MoSi2 (I4/mmm), free-standing 1.19 nm thick (101) film, 12 atomic layers, both faces Si-terminated and cut 0.99 Å above the next Mo layer, with 7.4 N atoms/nm² adsorbed in an ordered layer on the top face
functional: PBEsol on rescaled r2SCAN geometries
remark: not checked against measurements; partly reconstructed from the ideal cut
E<sub>ads</sub> per N atom (vs. ½ N<sub>2</sub>, negative = exothermic, ZPE excluded): -0.53 eV